Calculated properties

Calculations on the Mn_Co-C_i pair in Co (cobalt) in Fm-3m (N = 108 sites, r = 3.96 Å, 1 common host neighbour, neighbours of C: 6 Co, moments aligned antiparallel) with r²SCAN yield a change in the relaxation volume on pairing of 0.2 Å³, a largest displacement of a host atom of 0.12 Å, a Bader charge of Mn of 0.49 e, a shortest Mn-Co distance of 2.46 Å, a displacement of Mn off the lattice site of 0.01 Å and a Bader charge of C of -0.96 e.

Calculations on the interstitial-substitutional N-P pair (P on the Ru site) in Ru (ruthenium) in P63/mmc (supercell of 96 sites, d_pair = 1.67 Å, no host neighbors in common, CN(N–Ru) = 3) with r²SCAN yield a change in the relaxation volume on pairing of 0.0 Å³, a largest displacement of a host atom of 0.10 Å, a Bader charge of N of -1.39 e, a shortest N-Ru distance of 1.95 Å, a Bader charge of P of 0.66 e and a shortest P-Ru distance of 2.27 Å.

Calculations on the N-S pair (interstitial N and S on Mo's site) in Mo in Im-3m (108-site supercell, 3.66 Å apart, sharing no host neighbours, N beside 4 Mo) with r²SCAN yield a change in the relaxation volume on pairing of 0.5 Å³, a largest displacement of a host atom of 0.38 Å, a Bader charge of N of -1.51 e, a shortest N-Mo distance of 1.93 Å, a Bader charge of S of -1.03 e and a shortest S-Mo distance of 2.52 Å.

Calculations on the defect complex of Ti_Al with off-centre O_Ni in NiAl (nickel monoaluminide) in Pm-3m (structure type: CsCl, supercell: 108 sites, pair distance: 3.24 Å, site-to-site distance: 2.48 Å, shared host neighbors: none, O coordination: 4 Al + 1 Ni) with r²SCAN yield a change in the relaxation volume on pairing of -0.2 Å³, a largest displacement of a host atom of 0.28 Å, a Bader charge of Ti of 1.37 e, a shortest Ti-Ni distance of 2.47 Å, a displacement of Ti off the lattice site of 0.06 Å and a Bader charge of O of -1.71 e.

Calculations on the F-O pair (F off-centre on a vacant Rh site and interstitial O) in Rh in Fm-3m (108-site supercell, 2.81 Å apart, sharing no host neighbours, F beside 3 Rh, O beside 4 Rh) with r²SCAN yield a change in the relaxation volume on pairing of 0.1 Å³, a largest displacement of a host atom of 0.29 Å, a Bader charge of F of -0.69 e, a shortest F-Rh distance of 2.26 Å, a displacement of F off the lattice site of 0.60 Å and a Bader charge of O of -0.86 e.

Calculations on the Mn_Cu-H_i pair in CuAl2 (copper dialuminide) in I4/mcm (θ-phase, 96 lattice sites per supercell, pair distance 3.39 Å, sharing 1 host neighbour, H sitting next to 2 Al atoms) with r²SCAN yield a change in the relaxation volume on pairing of -0.3 Å³, a largest displacement of a host atom of 0.30 Å, a Bader charge of Mn of -1.91 e, a shortest Mn-Cu distance of 2.41 Å, a displacement of Mn off the lattice site of 0.03 Å and a Bader charge of H of -0.90 e.

With r²SCAN, we obtain for the substitutional Mg-Mg pair on Cu sites in Cu (copper) in Fm-3m (separated by 2.71 Å, their lattice sites by 2.53 Å, 4 host atoms adjacent to both, 108-site supercell) a change in the relaxation volume on pairing of 1.2 Å³, a largest displacement of a host atom of 0.08 Å, a Bader charge of Mg of 1.52 e, a shortest Mg-Cu distance of 2.52 Å and a displacement of Mg off the lattice site of 0.09 Å.

Calculations on the C_i-O_i defect pair in W (tungsten) in Im-3m (separated by 2.95 Å, 1 host atom adjacent to both, 6 W around C, 4 W around O, 108-site supercell) with r²SCAN yield a change in the relaxation volume on pairing of -0.9 Å³, a largest displacement of a host atom of 0.41 Å, a Bader charge of C of -1.64 e, a shortest C-W distance of 1.96 Å, a Bader charge of O of -1.29 e and a shortest O-W distance of 1.95 Å.